Calculated properties

crystal; space group; functional; theoretical E_g^dir [eV]; bandgap calculated with spin–orbit coupling (SOC) [eV]
BaCa₂V₂O₈; R-3m; HSE06; 5.33; 5.10